Calculated properties

According to r2SCAN on HSE06 geometries, a vacant oxygen site (VO) in sapphire (alumina) (q = -1, S = 1/2, approximately C1 symmetry) (remark: this charge is never the stable one) has a net spin on all the Al atoms of 0.70 electrons and a net spin on all the O atoms of 0.30 electrons.